orthorhombic GdSI in Pmmn / r2SCAN+rVV10 / bulk modulus B$_{0}$: 21 GPa
Y3Si2 in P4/mbm / DFT-r2SCAN / bulk modulus B$_{0}$: 79 GPa
Mn4Co5Ga in P4/mmm / DFT-r2SCAN / bulk modulus B$_{0}$: 191 GPa
tetragonal strontium niobium oxide (Sr$_{4}$Nb$_{3}$O$_{10}$) in I4/mmm / r2SCAN+rVV10 / bulk modulus B$_{0}$: 168 GPa
hexagonal lithium copper phosphide (Li$_{2}$CuP) in P6$_{3}$/mmc / DFT-r2SCAN / bulk modulus B$_{0}$: 65 GPa
tetragonal calcium nickel germanide (CaNi$_{2}$Ge$_{2}$) in I4/mmm / DFT-r2SCAN / bulk modulus B$_{0}$: 97 GPa
antifluorite lithium selenide / r2SCAN+rVV10 / bulk modulus B$_{0}$: 36 GPa
trigonal zirconium titanium lead nitride (Zr$_{3}$TiPb$_{2}$N$_{2}$) in P3m1 / DFT-r2SCAN / bulk modulus B$_{0}$: 134 GPa
monoclinic tantalum ruthenium silicide (Ta$_{11}$RuSi$_{24}$) in C2 / DFT-PBEsol / bulk modulus B$_{0}$: 198 GPa
rhombohedral samarium oxyfluoride / DFT-r2SCAN / bulk modulus B$_{0}$: 141 GPa
monoclinic hafnium niobium nitride (HfNb$_{3}$N$_{6}$) in P2$_{1}$/m / DFT-r2SCAN / bulk modulus B$_{0}$: 274 GPa
HfPtZn in Cmcm / DFT-r2SCAN / bulk modulus B$_{0}$: 172 GPa
tetragonal La-Pd-Zn compound LaPd$_{2}$Zn$_{2}$ in I4/mmm / DFT-r2SCAN / bulk modulus B$_{0}$: 97 GPa
black dioptase (copper metasilicate) in R$\bar{3}$ / r2SCAN+U / bulk modulus B$_{0}$: 89 GPa
tetragonal hafnium telluride (HfTe$_{4}$) in P4/mcc / r2SCAN+rVV10 / bulk modulus B$_{0}$: 33 GPa
orthorhombic Mn-Pd compound Mn$_{5}$Pd in Cmmm / DFT-r2SCAN / bulk modulus B$_{0}$: 91 GPa